Q: What does harmonic transition-state theory on RPBE//rev-vdW-DF2 give for the surface reaction CH₂NCH₂_ads → CH₂NCH_ads + H_ads on single-crystal Ir(111)?
A: The 200 °C forward rate constant, log10(k/s⁻¹) is 10.2, the 300 °C forward rate constant, log10(k/s⁻¹) is 10.7, the 400 °C forward rate constant, log10(k/s⁻¹) is 11.1 and the log10 of the reverse rate constant in s⁻¹ at 300 °C, per site at unit coverages is 6.4.

Task: estimate the harmonic transition-state theory on optB88-vdW//rev-vdW-DF2 result for MoOCl₃* → MoOCl₂* + Cl* on the Si-terminated Mo₃Si(110) surface (remark: the same calculation in rev-vdW-DF2 missed its lab check on barriers).
Answer: 200 °C forward rate constant, log10(k/s⁻¹) 11.8, 300 °C forward rate constant, log10(k/s⁻¹) 12.1, 400 °C forward rate constant, log10(k/s⁻¹) 12.2, log10 of the reverse rate constant in s⁻¹ at 300 °C, per site at unit coverages 9.6 and base-10 logarithm of the reactive sticking coefficient at 300 °C 0.0

Task: estimate the harmonic transition-state theory on rev-vdW-DF2 result for the surface reaction MoOCl₄_ads → MoOCl₃_ads + Cl_ads on single-crystal Mo(321) (remark: this method missed its lab check on barriers; it probably has a faster way to split; further bonds break past the saddle).
Answer: 200 °C forward rate constant, log10(k/s⁻¹) 12.0, 300 °C forward rate constant, log10(k/s⁻¹) 12.1, 400 °C forward rate constant, log10(k/s⁻¹) 12.2, log10 of the reverse rate constant in s⁻¹ at 300 °C, per site at unit coverages -2.4 and base-10 logarithm of the reactive sticking coefficient at 300 °C 0.0

Task: estimate the harmonic transition-state theory on RPBE//rev-vdW-DF2 result for the reaction NbF₂* + H* → NbF* + HF* on Si-terminated NbSi₂(101̄2) (remark: the surface itself rearranges; the saddle is only one stage's, and another may be higher; DFT didn't follow the whole path; the saddle is mainly another motion than the bond's breaking).
Answer: common logarithm of the rate constant of the forward reaction in s⁻¹ per site, at 200 °C and unit coverages 0.5, common logarithm of the rate constant of the forward reaction in s⁻¹ per site, at 300 °C and unit coverages 2.8 and common logarithm of the rate constant of the forward reaction in s⁻¹ per site, at 400 °C and unit coverages 4.4

Q: What does harmonic transition-state theory on rev-vdW-DF2 give for the reaction of Al(CH₃CH(CH₂)CH₃)3Cl* with RhCl₂* to give Al(CH₃CH(CH₂)CH₃)2Cl* and Rh(CH₃CH(CH₂)CH₃)Cl₂* on the Al/Rh-terminated (110) surface of RhAl (remark: this method missed its lab check on barriers; a much lower path may exist; further bonds break past the saddle)?
A: The common logarithm of the rate constant of the forward reaction in s⁻¹ per site, at 200 °C and unit coverages is -0.1, the common logarithm of the rate constant of the forward reaction in s⁻¹ per site, at 300 °C and unit coverages is 2.2 and the common logarithm of the rate constant of the forward reaction in s⁻¹ per site, at 400 °C and unit coverages is 3.9.

Task: estimate the harmonic transition-state theory on RPBE//rev-vdW-DF2 result for hydrogen abstraction from H₂O* by iPr-amd* yielding OH* and HiPr-amd* on the (0001) surface of cobalt (HiPr-amd: N,N'-diisopropylacetamidine, iPr-amd: N,N'-diisopropylacetamidinate).
Answer: common logarithm of the rate constant of the forward reaction in s⁻¹ per site, at 200 °C and unit coverages 6.1, common logarithm of the rate constant of the forward reaction in s⁻¹ per site, at 300 °C and unit coverages 6.9, common logarithm of the rate constant of the forward reaction in s⁻¹ per site, at 400 °C and unit coverages 7.5 and log10 of the reverse rate constant in s⁻¹ at 300 °C, per site at unit coverages 10.8

Q: What does harmonic transition-state theory on optB88-vdW//rev-vdW-DF2 give for the reaction CH3CHCH2* → CH3CHCH* + H* on Hf/N-terminated HfN(100) (remark: the same calculation in rev-vdW-DF2 missed its lab check on barriers; the program warned about an electronic state)?
A: The 200 °C forward rate constant, log10(k/s⁻¹) is 4.0, the 300 °C forward rate constant, log10(k/s⁻¹) is 5.7, the 400 °C forward rate constant, log10(k/s⁻¹) is 6.9, the log10 of the reverse rate constant in s⁻¹ at 300 °C, per site at unit coverages is 5.0 and the base-10 logarithm of the reactive sticking coefficient at 300 °C is -1.7.

Task: estimate the harmonic transition-state theory on RPBE//rev-vdW-DF2 result for the reaction Al(N(CH3)2)(CH3)2* → Al(CH3)2* + N(CH3)2* on Al/Sc-terminated Al3Sc(111).
Answer: 200 °C forward rate constant, log10(k/s⁻¹) 6.1, 300 °C forward rate constant, log10(k/s⁻¹) 7.3, 400 °C forward rate constant, log10(k/s⁻¹) 8.2, log10 of the reverse rate constant in s⁻¹ at 300 °C, per site at unit coverages 6.9 and base-10 logarithm of the reactive sticking coefficient at 300 °C -9.0

Task: estimate the harmonic transition-state theory on RPBE//rev-vdW-DF2 result for the surface reaction BF* + H* → HF* + B* on the Ru(0001) surface.
Answer: common logarithm of the rate constant of the forward reaction in s⁻¹ per site, at 200 °C and unit coverages -12.7, common logarithm of the rate constant of the forward reaction in s⁻¹ per site, at 300 °C and unit coverages -8.2, common logarithm of the rate constant of the forward reaction in s⁻¹ per site, at 400 °C and unit coverages -5.0 and log10 of the reverse rate constant in s⁻¹ at 300 °C, per site at unit coverages 9.3

Q: What does harmonic transition-state theory on optB88-vdW//rev-vdW-DF2 give for Cl transfer from adsorbed SiClN(CH₃)₂ to the Mo/Si-terminated tetragonal MoSi₂(110) surface to give SiN(CH₃)₂* and Cl* (remark: the same calculation in rev-vdW-DF2 missed its lab check on barriers)?
A: The 200 °C forward rate constant, log10(k/s⁻¹) is 10.3, the 300 °C forward rate constant, log10(k/s⁻¹) is 10.9, the 400 °C forward rate constant, log10(k/s⁻¹) is 11.4 and the log10 of the reverse rate constant in s⁻¹ at 300 °C, per site at unit coverages is 10.0.

Q: What does harmonic transition-state theory on r²SCAN+rVV10//rev-vdW-DF2 give for the reaction Rh(hfac)* + O* → Rh* + CF3C(O)2CHC(CF3)O* on Rh(211) (hfac: hexafluoroacetylacetonate) (remark: the same calculation in rev-vdW-DF2 missed its lab check on barriers; the slab's lower magnetic state isn't used)?
A: The common logarithm of the rate constant of the forward reaction in s⁻¹ per site, at 200 °C and unit coverages is -3.8, the common logarithm of the rate constant of the forward reaction in s⁻¹ per site, at 300 °C and unit coverages is -0.9, the common logarithm of the rate constant of the forward reaction in s⁻¹ per site, at 400 °C and unit coverages is 1.2 and the log10 of the reverse rate constant in s⁻¹ at 300 °C, per site at unit coverages is 5.7.

Q: What does harmonic transition-state theory on optB88-vdW//rev-vdW-DF2 give for the reaction Al(CH3CH(CH2)CH3)2(Cp)* → Al(CH3CH(CH2)CH3)2* + (Cp)* on Al-terminated Al3Ti(110) (remark: the same calculation in rev-vdW-DF2 missed its lab check on barriers)?
A: The 200 °C forward rate constant, log10(k/s⁻¹) is 10.7, the 300 °C forward rate constant, log10(k/s⁻¹) is 11.0, the 400 °C forward rate constant, log10(k/s⁻¹) is 11.2, the log10 of the reverse rate constant in s⁻¹ at 300 °C, per site at unit coverages is 4.3 and the base-10 logarithm of the reactive sticking coefficient at 300 °C is -0.1.

Task: estimate the harmonic transition-state theory on optB88-vdW//rev-vdW-DF2 result for CH₃NH₂* → CH₃NH* + H* on the Si-terminated TaSi₂(101̄2) surface (remark: the same calculation in rev-vdW-DF2 missed its lab check on barriers).
Answer: 200 °C forward rate constant, log10(k/s⁻¹) 4.8, 300 °C forward rate constant, log10(k/s⁻¹) 6.2, 400 °C forward rate constant, log10(k/s⁻¹) 7.3, log10 of the reverse rate constant in s⁻¹ at 300 °C, per site at unit coverages -0.8 and base-10 logarithm of the reactive sticking coefficient at 300 °C -2.3

Q: What does harmonic transition-state theory on r²SCAN+rVV10//rev-vdW-DF2 give for the reaction Ti(HBr)N* → TiN* + HBr* on N/Ti-terminated TiN(100) (remark: the same calculation in rev-vdW-DF2 missed its lab check on barriers; freeing the products takes more than this barrier; only an estimate, as no saddle converged; a reactant or product has no intact minimum)?
A: The 200 °C forward rate constant, log10(k/s⁻¹) is 10.0, the 300 °C forward rate constant, log10(k/s⁻¹) is 10.4 and the 400 °C forward rate constant, log10(k/s⁻¹) is 10.7.

Task: estimate the harmonic transition-state theory on optB88-vdW//rev-vdW-DF2 result for SiCl₂F* ⟶ SiCl₂* + F* at the Ni-terminated (100) facet of δ-phase Ni₂Si (lattice constants b < a < c) (remark: the same calculation in rev-vdW-DF2 missed its lab check on barriers).
Answer: 200 °C forward rate constant, log10(k/s⁻¹) 0.8, 300 °C forward rate constant, log10(k/s⁻¹) 2.9, 400 °C forward rate constant, log10(k/s⁻¹) 4.4 and log10 of the reverse rate constant in s⁻¹ at 300 °C, per site at unit coverages 8.5

Task: estimate the harmonic transition-state theory on RPBE//rev-vdW-DF2 result for breakdown of (CH₃)₂NNH₂ already adsorbed on copper (111) into N(CH₃)₂* and NH₂* (remark: the reactant is unbound in this method, so this means little).
Answer: 200 °C forward rate constant, log10(k/s⁻¹) 5.9, 300 °C forward rate constant, log10(k/s⁻¹) 7.3 and 400 °C forward rate constant, log10(k/s⁻¹) 8.3